At the HSE06 on r2SCAN geometries level, an O atom (bonded to 1 In, 2 Ga and 1 Zn; to 2 Ga and 1 Zn without the defect; 2.32 Å from the defect) at interstitial H (charge -1; as a hydroxyl; nearest metals Zn at 2.3 Å, Zn at 2.5 Å, Ga at 2.6 Å, Zn at 2.6 Å and Ga at 2.7 Å) in glassy InGaZnO4 (remark: such values missed their lab check; a learned potential made the glass; metals trap two of the electrons, and in HSE06 such forms are almost never as stable as charge +1) shows a quadrupole coupling C_Q of ¹⁷O of 3.01 MHz.